{"compound": "hydroxylated monoclinic HfO₂(1̄11) with 2.3×10¹⁴ cm⁻² terminal and 2.3×10¹⁴ cm⁻² bridging OH groups", "system": "reaction Co(CO)3(NO) → Co(CO)2(NO)* + CO (neutral ligand's displacement), 1.31 nm² surface cell", "method": "rev-vdW-DF2//r²SCAN+rVV10", "remark": "not checked against measurements; a more strongly bound state lies off this path", "adsorption energy before reaction (negative if bound) [eV]": -0.57}
{"compound": "P on Si's site with added H near the interface of HfO2/SiO2 on Si0.75Ge0.25(001) strained to Si", "system": "7.3 Å into the Si0.75Ge0.25 from interface 1, the upper (001) face of Si0.75Ge0.25 against SiO2", "method": "HISS", "remark": "one site in one model; not checked against measurements", "E_bind of H (isolated-atom reference, positive = stable against loss of the atom), same charge +1 with and without the atom [eV]": 0.54}
{"compound": "reaction Cl2* → 2 Cl* on Si-terminated C49-TiSi2(021) (axes a < c < b)", "method": "harmonic transition-state theory on RPBE//rev-vdW-DF2", "remark": "no saddle, as the path falls straight to the products; a reactant or product has no intact minimum", "common logarithm of the rate constant of the back reaction in s⁻¹ per site, at 300 °C and unit coverages": -20.9}
{"compound": "α-AlF3(01-12) at its fivefold site", "system": "ligand transfer F* + AlH(CH3)2 → H* + AlF(CH3)2, which hands H to a top Al atom (originally bonded to 5 F), 1.92 nm² cell", "method": "RPBE//r²SCAN+rVV10", "remark": "r2SCAN+rVV10 missed its lab check on barriers; a lower path may exist; the saddle may be that of another motion", "activation energy from the adsorbed state [eV]": 2.14, "transition state energy with respect to the separated reactants [eV]": 0.63, "reverse barrier from the adsorbed products [eV]": 1.99, "effective activation energy Ea,eff (largest uphill climb from any state to a later one, desorption included) [eV]": 2.14}
{"compound": "IrF₆ adsorbed on Si-terminated IrSi(011) (axes b < a < c) precovered with 19.1 Ir per nm²", "system": "surface cell area 1.57 nm²", "method": "r²SCAN+rVV10//rev-vdW-DF2", "remark": "the same calculation in rev-vdW-DF2 missed its lab check on clean surfaces; it may split as it lands; it binds differently on the clean surface", "adsorption energy relative to that on the clean surface (positive = destabilized) [eV]": 1.87}
{"compound": "N-terminated ε-TaN(101̄1) with H in place of one N atom 4.8 Å below the surface", "method": "BEEF-vdW on rescaled rev-vdW-DF2 geometries", "remark": "the same calculation in rev-vdW-DF2 missed its lab check on pure metals", "substitution energy (H taken from gaseous ½ H2, N returned to gaseous NH3 minus 3/2 H2) [eV]": 2.85}
{"compound": "the reaction Co(acac)3* → Co(CH3C(O)CHC(CH2)O)(acac)2* + H* on Co/Si-terminated CoSi(100) precovered with 14.1 Si per nm²", "system": "1.56 nm² cell, acac: acetylacetonate", "method": "RPBE//rev-vdW-DF2", "remark": "the surface itself rearranges", "transition-state energy referenced to the vapour-phase reactant [eV]": 2.59, "coverage-induced shift of the transition-state energy from its clean-surface value, both relative to the gas phase [eV]": 0.79}
{"compound": "amorphous In-Ga-Zn oxide (In:Ga:Zn = 10:1:1)", "system": "O atom (bonded to 3 In; 2.36 Å from the defect) at interstitial H (charge -1; as a hydroxyl; nearest metals In at 2.7 Å, In at 2.8 Å, Zn at 2.9 Å, In at 3.2 Å and In at 3.3 Å)", "method": "DFT-r2SCAN", "remark": "not checked against measurements; a learned potential made the glass; it may ionize in a larger cell; metals trap two of the electrons, and in HSE06 such forms are almost never as stable as charge +1; without the cell's charged background, about 0.2 eV higher per unit of positive charge; with the core hole its sign may differ", "initial-state contribution to the O 1s binding energy shift from the average over O atoms in the defect-free film [eV]": 0.16, "O 1s binding energy shift without final-state effects, relative to the same atom in the absence of the defect [eV]": -0.05}
{"compound": "InGaZnO4 (R3m) with Pb on 11.1% of the Ga sites (1.4×10²¹ cm⁻³)", "system": "crystal with Ga and Zn in separate layers, periodic array of neutral dopants, at the undoped r2SCAN lattice, no spin-orbit coupling", "method": "TASK on r²SCAN geometries", "remark": "not checked against measurements", "calculated centroid of the majority-spin Pb s-derived in-gap level, measured from the valence band maximum [eV]": 1.53, "calculated bottom of the majority-spin lead s level in the gap above the valence band edge [eV]": 1.22, "calculated top of the majority-spin Pb s impurity band in the band gap, measured from the valence band maximum [eV]": 1.60, "occupancy of the majority-spin in-gap Pb s level [%]": 100, "on-site Pb contribution to the majority-channel Pb s state in the forbidden gap [%]": 35}
{"compound": "amorphous In-Ga oxide (In:Ga = 1:2)", "system": "O atom (bonded to 1 In and 2 Ga; 3.77 Å from the defect) at interstitial H (charge -1; as H on metal; nearest metals In at 1.8 Å, In at 2.0 Å, Ga at 2.7 Å, Ga at 2.9 Å and Ga at 3.0 Å)", "method": "DFT-r2SCAN", "remark": "not checked against measurements; a learned potential made the glass; usually not the lowest form at this charge; without the cell's charged background, about 0.2 eV higher per unit of positive charge; with the core hole its sign may differ", "initial-state contribution to the O 1s binding energy shift from the average over O atoms in the defect-free film [eV]": -0.29, "O 1s binding energy shift without final-state effects, relative to the same atom in the absence of the defect [eV]": -0.09}
{"compound": "polar orthorhombic (space group No. 29) HfO₂ with La on 6.25% of cation sites, compensating V_O on 1.56% and uncompensated V_O on 1.56% of O sites", "system": "mechanically free, single SQS configuration Hf₃₀La₂O₆₂, uniform polarization flip, spacer layers turn polar and polar layers turn into spacers", "method": "HSE06 on r²SCAN+rVV10 geometries", "remark": "an electronic state is unsure", "calculated Eg (at the transition state) [eV]": 1.74}
{"compound": "amorphous Ga-Zn-O with Ga:Zn = 1:5", "system": "O atom (bonded to 5 Zn at 1.98 to 2.20 Å), quenched structure 7, no defects", "method": "r²SCAN with semicore states", "remark": "such values missed their lab check; a learned potential made the glass", "¹⁷O NMR quadrupolar coupling parameter C_Q [MHz]": 2.21}
{"compound": "surface dissociation step CH₂C(O)CHCC* + * → CHC(O)CHCC* + H* on Al/Ru-terminated RuAl(110)", "method": "harmonic transition-state theory on r²SCAN+rVV10//rev-vdW-DF2", "remark": "the same calculation in rev-vdW-DF2 missed its lab check on barriers; the slab's lower magnetic state isn't used", "decadic logarithm of the forward rate coefficient in s⁻¹ at 200 °C": 7.0, "decadic logarithm of the forward rate coefficient in s⁻¹ at 300 °C": 8.1, "decadic logarithm of the forward rate coefficient in s⁻¹ at 400 °C": 8.8, "common logarithm of the rate constant of the back reaction in s⁻¹ per site, at 300 °C and unit coverages": 6.4}
{"compound": "amorphous In-Ga-O with In:Ga = 1:5", "system": "Ga atom (bonded to 4 O at 1.79 to 1.93 Å), quenched structure 4, no defects", "method": "LAK on r²SCAN geometries", "remark": "such values missed their lab check; a learned potential made the glass; the sign means little, as η is near 1", "gallium-71 quadrupolar coupling C_Q [MHz]": 20.4}
{"compound": "monoclinic Ga₂O₃", "system": "gallium vacancy adjacent to sulfur replacing oxygen, Ga site: 4-fold O coordination, mean distance 1.84 Å, O site: 3-fold Ga coordination, mean distance 1.87 Å, net moment 1 μB (q = 0) and 0 μB (q = -1)", "method": "HISS", "remark": "the same atoms are lower as another defect; such values missed their lab check", "Franck–Condon relaxation energy in charge state 0 after a vertical transition from charge state -1 [eV]": 1.35, "Huang–Rhys factor for lattice relaxation after the charge-state change -1 → 0, evaluated in charge state 0": 43, "effective mode energy in charge state 0, one-dimensional 0/-1 configuration coordinate [meV]": 27, "Franck–Condon relaxation energy in charge state -1 after a vertical transition from charge state 0 [eV]": 1.42, "Huang–Rhys factor for lattice relaxation after the charge-state change 0 → -1, evaluated in charge state -1": 43, "effective mode energy in charge state -1, one-dimensional 0/-1 configuration coordinate [meV]": 29}
{"compound": "AlTa₂C", "space_group": "P6₃/mmc, No. 194", "system": "niobium diffusion via vacancies, substitutional on the Al site, paired with V_Al", "method": "DFT-r2SCAN", "remark": "this method missed its lab check; diffusion in real samples may be far faster", "diffusion activation energy at the equilibrium vacancy concentration, bulk Al reference [eV]": 4.35}